r2SCAN+rVV10 gives HgC₂NH₈Br₃ in P2₁/m a net spin moment of 0.00 μ_B/atom.
r²SCAN gives Sc₂GeS in R3̄m a net spin moment of 0.00 μ_B/atom.
r²SCAN predicts that Al31Sn in Pm-3m has a net spin moment of 0.00 μ_B/atom.
r²SCAN gives NiCr2Se4 in Fd-3m a net spin moment of 0.60 μ_B/atom.
HSE06 predicts that PbZn3Ni36O40 in P-1 (remark: the magnetic order is undecided) has a net spin moment of 0.10 μ_B/atom.
r2SCAN+rVV10 gives ZrLi₂TeO₆ in R3 a net spin moment of 0.00 μ_B/atom.
r²SCAN predicts that cubic Mg₂Si has a net spin moment of 0.00 μ_B/atom.
r2SCAN+rVV10 gives Cu₂Ba₂S₃ in C2/m a net spin moment of 0.00 μ_B/atom.
r2SCAN+rVV10 gives YAlSe3 in P21/c a net spin moment of 0.00 μ_B/atom.
B3LYP gives LaY₃In₄As₈O₃₂ in I4̄2m a net spin moment of 0.00 μ_B/atom.
HSEsol gives smithsonite (ZnCO₃) in R3̄c a net spin moment of 0.00 μ_B/atom.
r²SCAN predicts that EuH₂ in Pnma has a net spin moment of 2.33 μ_B/atom.
r2SCAN+rVV10 predicts that δ3-MoN has a net spin moment of 0.00 μ_B/atom.
r²SCAN predicts that PtLa₃Ge₃ in Imm2 (remark: the magnetic order is undecided) has a net spin moment of 0.10 μ_B/atom.
r²SCAN gives Ho6Pd2In in Immm (remark: 4f moments left out) a net spin moment of 0.00 μ_B/atom.
r²SCAN predicts that Ti₆O in P3̄1m has a net spin moment of 0.00 μ_B/atom.
r²SCAN predicts that Be₂ZnBaO₄ in P6̄2c has a net spin moment of 0.00 μ_B/atom.
r²SCAN predicts that ordered Hf₁.₅Zr₀.₅N in P6₃/mmc has a net spin moment of 0.00 μ_B/atom.
r²SCAN predicts that Zr₇SiO₁₆ in P1 has a net spin moment of 0.00 μ_B/atom.
r²SCAN predicts that Y2MgGa2 in P4/mbm has a net spin moment of 0.00 μ_B/atom.
r²SCAN predicts that TaZn₂N₃ in P6₃mc has a net spin moment of 0.00 μ_B/atom.
r2SCAN+rVV10 gives MnAg₃F₇ in Cm a net spin moment of 0.00 μ_B/atom.
r²SCAN gives SiPN₃ in P2₁ a net spin moment of 0.00 μ_B/atom.
r²SCAN predicts that TaSc₅C₄ in C2 has a net spin moment of 0.00 μ_B/atom.
r²SCAN gives TaBi₁₆Lu₁₅O₄₈ in R3 a net spin moment of 0.00 μ_B/atom.
r²SCAN gives Pt₄Ni₃Ta in I4/mmm (remark: the magnetic order is undecided) a net spin moment of 0.00 μ_B/atom.
r2SCAN+D4 predicts that Ge₄As₂Te₇ in R3̄m has a net spin moment of 0.00 μ_B/atom.
r2SCAN+rVV10 predicts that AcLiS₂ in P2₁/c has a net spin moment of 0.00 μ_B/atom.
r2SCANh predicts that HfGa₁₂In₈La₁₁O₄₈ in F222 has a net spin moment of 0.00 μ_B/atom.
r²SCAN predicts that Cr3AlB4 in Pmmm (remark: the magnetic order is undecided) has a net spin moment of 0.00 μ_B/atom.
r2SCAN+rVV10 gives LaCCl in C2/m a net spin moment of 0.00 μ_B/atom.
r²SCAN predicts that V4AlSnC2 in P-6m2 has a net spin moment of 0.00 μ_B/atom.